Ba4PdP2 (I-42d), Co substituting for Pd, 1 in 4; PET-OMat-S (machine-learned potential); substitutional energy: 2.91 eV
Sn3Pt2S8Se2 (P3m1), phosphorus on the sulfur site (P_S) (site 5 of 8), 1 out of 24; rVV10; substitutional energy: 0.72 eV